Calculated properties

HfZrTa₂Si₂(100) surface (I4mm), slab thickness = 7.6 Å | BEEF-vdW | surface energy γ: 2.5 J/m2
Mg8PdAu2 (Immm), (001) surface, 18.7 Å film | HSE06 (remark: doubtful: it includes the strain energy of another functional's geometry) | surface energy γ: 0.9 J/m2
HfTi2N2 (Immm), (010) surface, 4.1 Å film | PET-OMAD-S (machine-learned potential) | surface energy γ: 1.9 J/m2
Ca₂Pd₆Si(0001) surface (R3̄m), slab thickness = 20.2 Å | mBEEF (remark: doubtful: it includes the strain energy of another functional's geometry) | surface energy γ: 1.1 J/m2
Ti₃NiS₆(112̄0) surface (R3̄), slab thickness = 11.5 Å | PBEsol | surface energy γ: 0.7 J/m2
Hf₃Rh₂NiGa₃(101̄0) surface (P6̄2m), slab thickness = 18.4 Å | HSE06 (remark: doubtful: it includes the strain energy of another functional's geometry) | surface energy γ: 2.2 J/m2
SrAuCuGe2 (I-4m2), (100) surface, 10.9 Å film | HSE06 (remark: doubtful: it includes the strain energy of another functional's geometry) | surface energy γ: 0.9 J/m2
BaZn2Sb2 (P-3m1), (11-20) surface, 6.8 Å film | PBEsol | surface energy γ: 0.5 J/m2
LaNiGeN(100) surface (P4/nmm), slab thickness = 5.7 Å | r2SCAN | surface energy γ: 1.5 J/m2
LaSc₂In₃(110) surface (P4/mmm), slab thickness = 10.2 Å | r2SCAN+SOC | surface energy γ: 0.9 J/m2
Pd₃AuZn₄(110) surface (P4/mmm), slab thickness = 6.1 Å | vdW-DF2 (remark: doubtful: it includes the strain energy of another functional's geometry) | surface energy γ: 0.8 J/m2
lautite (CuAsS) (Pnma), (110) surface, 7.1 Å film | vdW-DF3-opt2 (remark: doubtful: it includes the strain energy of another functional's geometry) | surface energy γ: 0.7 J/m2
Ba₉Ga₄(101) surface (I4/m), slab thickness = 10.4 Å | MACE-MPA-0 (machine-learned potential) | surface energy γ: 0.2 J/m2
AuGaSe₂(101) surface (I4̄2m), slab thickness = 15.4 Å | r2SCAN+D3(BJ)-ATM+SOC (remark: doubtful: it includes the strain energy of another functional's geometry) | surface energy γ: 0.4 J/m2
BaRuZnP(100) surface (P4/nmm), slab thickness = 7.9 Å | BEEF-vdW (remark: doubtful: it includes the strain energy of another functional's geometry) | surface energy γ: 0.9 J/m2
InGaAsSb(112̄0) surface (P3m1), slab thickness = 6.5 Å | optB88-vdW (remark: doubtful: it includes the strain energy of another functional's geometry) | surface energy γ: 0.5 J/m2